Calculated properties

| crystal | space group | functional | CBM effective mass [m_0] |
|---|---|---|---|
| Al3P2As | P3m1 | r2SCAN | 0.32 |